DFT-PBEsol run on scandium technetium germanide (ScTc4Ge2) [No. 136] finished: net magnetic moment = 0.00 μB per atom
DFT-r2SCAN run on Ta4KC2N4 [No. 11] finished: net magnetic moment = 0.00 μB per atom
DFT-r2SCAN run on intermetallic TiPt2 [No. 71] finished: net magnetic moment = 0.00 μB per atom
r2SCAN+U+rVV10 run on zinc vanadium oxide (Zn2V3O8) [No. 212] finished: net magnetic moment = 0.23 μB per atom
r2SCAN+U run on Na2CoTeO6 [R3] finished: net magnetic moment = 0.00 μB per atom
DFT-r2SCAN run on Y3As2O [No. 129] finished: net magnetic moment = 0.00 μB per atom
DFT-r2SCAN run on CdCu2SiSe2S2 [No. 5] finished: net magnetic moment = 0.00 μB per atom
DFT-r2SCAN run on intermetallic Th4RhSn4 [No. 215] finished: net magnetic moment = 0.00 μB per atom
r2SCAN+U run on zinc-blende CoO [F-43m] finished: net magnetic moment = 0.00 μB per atom
r2SCAN+rVV10 run on SnTa2SeS4 [P-1] finished: net magnetic moment = 0.00 μB per atom
DFT-r2SCAN run on LaOF [Pnma] finished: net magnetic moment = 0.00 μB per atom
DFT-r2SCAN run on Ca12Si3O16(OH)4 [P-4] finished: net magnetic moment = 0.00 μB per atom
DFT-r2SCAN run on IrPd2SiTe2 [No. 62] finished: net magnetic moment = 0.00 μB per atom
DFT-r2SCAN run on intermetallic Ni2PdPt6 [No. 162] finished: net magnetic moment = 0.00 μB per atom
DFT-r2SCAN run on potassium calcium gold arsenide (K2CaAu3As3) [No. 194] (remark: the magnetic order is undecided) finished: net magnetic moment = 0.04 μB per atom
r2SCAN+rVV10 run on NiNb3F18 [P-1] (remark: the magnetic order is undecided) finished: net magnetic moment = 0.14 μB per atom
DFT-PBEsol run on W4ThBaSi4C2 [No. 123] finished: net magnetic moment = 0.00 μB per atom
r2SCAN+rVV10 run on rubidium cerium sulfide (Rb2CeS3) [No. 12] finished: net magnetic moment = 0.00 μB per atom
DFT-r2SCAN run on La4Ti3O12 [R-3] finished: net magnetic moment = 0.00 μB per atom
r2SCAN+rVV10 run on yttrium indium selenide (YInSe3) [No. 36] finished: net magnetic moment = 0.00 μB per atom
DFT-r2SCAN run on Heusler MnCo2Sb finished: net magnetic moment = 1.50 μB per atom
DFT-r2SCAN run on TiZrHfSi4SbSe [No. 25] finished: net magnetic moment = 0.00 μB per atom
DFT-r2SCAN run on yttrium magnesium silicide (Y4MgSi3) [No. 140] (remark: the magnetic order is undecided) finished: net magnetic moment = 0.09 μB per atom
r2SCAN+rVV10 run on cesium zirconium tin telluride (Cs2ZrSnTe4) [No. 10] finished: net magnetic moment = 0.00 μB per atom
DFT-r2SCAN run on intermetallic Ir3CuSn4 [No. 31] finished: net magnetic moment = 0.00 μB per atom
HSE06+D3 run on Rb8PbSn3Te12 [C2] finished: net magnetic moment = 0.00 μB per atom
r2SCAN+rVV10 run on ordered Ba0.5Ca0.5Te [No. 194] finished: net magnetic moment = 0.00 μB per atom
optB86b-vdW run on LaLuYO3(OH)Se [R-3m] finished: net magnetic moment = 0.00 μB per atom
r2SCAN+rVV10 run on Cd3Te2Se [No. 9] finished: net magnetic moment = 0.00 μB per atom
DFT-r2SCAN run on intermetallic Co3Cu4 [No. 139] (remark: the magnetic order is undecided) finished: net magnetic moment = 0.00 μB per atom
DFT-r2SCAN run on titanium tantalum nickel telluride (Ti3Ta4Ni19Te2) [No. 115] finished: net magnetic moment = 0.00 μB per atom
DFT-r2SCAN run on yttrium nickel silicide (Y2NiSi3) [No. 70] finished: net magnetic moment = 0.00 μB per atom